Computed values

Au4 Ca2 Ga1 In2 Zn1 (space group C222) (on the lattice of Ba2Au4ZnGaIn2) was studied in PBEsol, where its ⟨dNN⟩ equals 2.881 Å and its mean distance d_avg of the 16 nearest atoms from the Ca site equals 3.589 Å.
Co1 Nb1 Pb1 (space group F-43m) (on the lattice of NbIrPb) was studied in r2SCAN, where its ⟨dNN⟩ equals 2.723 Å and its mean distance d_avg of the 8 nearest atoms from the Co site equals 2.723 Å.